Calculations on a nanosheet of YBr₃ (R-3) (1 ML) with r2SCAN+D3(BJ) yield a mean electron mass of 1.30 m_e. Calculations on IrScO₄ (P2₁/c) with HISS+SOC (remark: doubtful) yield a theoretical smallest direct gap of 1.403 eV. Calculations on ScLaSe3 (P21/m) with r2SCAN meta-GGA yield an energy of formation of -2.08 eV/atom. Calculations on the (001) surface of Zr₂BN (Cmcm) (slab thickness = 9.5 Å) with HSE06 hybrid DFT yield a theoretical band gap of 0.00 eV. With r2SCAN meta-GGA, we obtain for the neutral v_As defect (site 7 of 8) in ordered In₀.₁₂₅Ga₀.₃₇₅Al₀.₅As (Pm) (cell size N_atoms = 64) a net spin moment of the cell of 1 μB and a largest spin moment on one atom of 0.092 μB. Calculations on the Sb_Mg defect (site 2 of 3) in ordered Mg₀.₆₂₅Zn₀.₃₇₅O (P2/m) (substitution level 1/10) with r2SCAN meta-GGA yield a lattice constant a of 5.315 Å, a lattice constant b of 3.000 Å, a lattice constant c of 10.13 Å, a mean distance from the doped site to its 6 nearest neighbours of 2.381 Å and a change in volume per atom of 6.194 %. Calculations on a neutral Pt-on-S antisite (next to 3 Sn) in Sn3PtS8 (R-3m) (24-atom cell) with HSE06+D3(BJ) yield a theoretical widest gap near the Fermi level of 1.218 eV and a theoretical gap between filled and empty levels of 1.218 eV. With BEEF-vdW, we obtain for the Pb_Sb defect in Rh₂BaSb (R-3m) (substitution level 1/8) (remark: doubtful: it includes the strain energy of another functional's geometry) a substitution energy of 1.28 eV. Calculations on Sb substituting for Pb (site 2 of 3) in Pb3SnS4 (P21/m) (1 in 12) with SG4 yield a substitution energy of 1.08 eV. With DFT-LDA, we obtain for Fe6CSi2 (P-62m) a density of states within about 0.4 eV of the Fermi level of 0.738 states/eV per atom, a spin polarisation near the Fermi level of -63.54 % and a largest spin moment on one atom of 2.243 μB. Calculations on the neutral v_Mo defect in MoTa₂N₃ (P-6m2) (relative to the pure elements, supercell of 24 atoms) with revTPSS (remark: doubtful: it includes the strain energy of another functional's geometry) yield a defect formation energy of 0.93 eV. Calculations on ZnLiNaTe₂ (P3m1) with PET-MAD-S 1.6 (machine-learned potential) yield an elastic constant C44 of 12.07 GPa, a Poisson's ratio (Hill average) of 0.250, a longitudinal speed of sound in a polycrystal of 3.291 km/s, a transverse speed of sound in a polycrystal of 1.900 km/s and an elastic Debye temperature of 212.0 K. Calculations on the (001) surface of HfB₁₂ (Fm-3m) (slab thickness = 3.7 Å) with DFT (PBEsol) yield a work function of 5.98 eV. Calculations on the As_Al defect (site 1 of 2) in D022 Al₃Nb (substitution level 1/27) with SCAN+rVV10 yield a density of states within about 0.4 eV of the Fermi level of 0.219 states/eV per atom. Calculations on the neutral v_S defect in NiLiSO₄F (P-1) (cell size N_atoms = 32) with PBEsol+DMFT yield a largest lasting moment of a d shell in the paramagnet of 1.911 μB and a largest instantaneous moment of a d shell of 1.934 μB. Calculations on the (010) surface of Ga₂LaSr (P2₁/m) (slab thickness = 8.7 Å) with r2SCAN+SOC yield a work function of 2.79 eV.